Simulation summary

VTe2 in P-3m1, element: Fe; the filling of voids (a learned potential's choice of filling); inserted Fe per f.u.: 2